Computed values

r2SCAN on r2SCAN+rVV10 geometries gives a surface Hf atom (bonded to 6 O, and to Br of the adsorbate; 1.1 Å below the adsorbate-free surface's top heavy atom) beside intact adsorbed HBr on bare monoclinic HfO2(-111) (coverage 0.76 per nm²) (remark: at best metastable, as a reacted form is lower) an initial-state Bader charge of Hf (no core hole) of 2.62 e and a Bader charge of Hf with the core hole (hole charge included) of 2.74 e.